First-principles data

Si(111) with one H on every top Si atom after H→I exchange of 7.8 per nm², 1.15 nm² cell
functional: r2SCAN+rVV10
remark: from a provisional projection
average I–Si ICOHP of added I bonded to 1 Si: -5.51 eV
mean ICOBI per I–Si bond, added I with 1 Si neighbors: 0.97